Calculated properties

compound & space group & method & enthalpy of formation [eV per atom] \\
\hline
Mg3HgSSe3 & Pm & PET-OMAD-S (machine-learned potential) & -1.0 \\
orthorhombic CsAsS3 & #71 & PET-MAD-S 1.6 (machine-learned potential) & -0.7 \\